compound & symmetry & method & superconducting transition temperature for μ* = 0.10 [K] & superconducting transition temperature for μ* = 0.16 [K] \\
\hline
Zn$_5$Y & P6/mmm & r²SCAN & 0.52 & 0.00 \\
La$_2$BaTe$_3$ & P$\bar{3}$m1 & r²SCAN & 0.00 & 0.00 \\
BiIn$_2$Te & R$\bar{3}$m & PBEsol+SOC & 3.5 & 2.0 \\
D019 Ir$_3$W & - & r²SCAN & 0.89 & 0.12 \\
Al$_4$Ni$_2$ZrSc & Amm2 & r²SCAN & 0.00 & 0.00 \\
Hf$_3$C$_2$N & P$\bar{3}$m1 & r²SCAN & 0.00 & 0.00 \\
GaAuZr & P$\bar{6}$m2 & r²SCAN & 0.12 & 0.00 \\
Ti$_3$N & P6$_3$22 & r²SCAN & 0.00 & 0.00 \\
monoclinic Nb6C5 & C2/m & r²SCAN & 5.5 & 1.9 \\
CaC2-type yttrium dicarbide & - & r²SCAN & 4.8 & 1.9 \\
D019 Ir$_3$Mo & - & PBEsol+SOC & 0.53 & 0.00 \\
Co$_2$HfSi$_2$ & I4/mmm & PBEsol+SOC & 0.00 & 0.00 \\
CrB-type strontium monogermanide & Cmcm & r²SCAN & 0.00 & 0.00 \\
Zr$_5$Sb$_3$As & P6$_3$/mcm & r²SCAN & 6.7 & 3.7 \\
omega-hafnium & - & r²SCAN & 0.33 & 0.00 \\
NbPt2 & Immm & r²SCAN & 1.0 & 0.18 \\
Pb$_2$Rh$_3$Se$_2$ & R$\bar{3}$m & r²SCAN & 1.1 & 0.30 \\
CaCuIn2 & Cmcm & r²SCAN & 0.00 & 0.00 \\
FeB-type TiSi & Pnma & r²SCAN & 0.00 & 0.00 \\
L12 ZrPt3 & Pm-3m & r²SCAN & 0.00 & 0.00 \\
Cu$_4$Hf$_3$Si$_2$ & P$\bar{6}$2m & PBEsol+SOC & 0.00 & 0.00 \\
Sc3NiC4 & Immm & r²SCAN & 0.00 & 0.00 \\
Pt$_5$Ba & P6/mmm & PBEsol+SOC & 0.00 & 0.00 \\
AlB2-type yttrium diboride & - & r²SCAN & 2.0 & 0.31 \\
InAuZr$_6$ & Pm$\bar{3}$ & r²SCAN & 1.2 & 0.24 \\
Hf3AlN & Cmcm & PBEsol+SOC & 0.35 & 0.00 \\
Sc$_2$AsTe & R$\bar{3}$m & r²SCAN & 0.00 & 0.00 \\
LaPdSn & P-62m & PBEsol+SOC & 0.00 & 0.00 \\
diniobium carbide & P$\bar{3}$m1 & r²SCAN & 0.00 & 0.00 \\
Pd$_5$CaAs$_2$ & Immm & r²SCAN & 6.9 & 4.4 \\
NaCl-type PaAs & - & PBEsol+SOC & 0.00 & 0.00 \\
C11b PdZr$_2$ & - & r²SCAN & 0.65 & 0.11 \\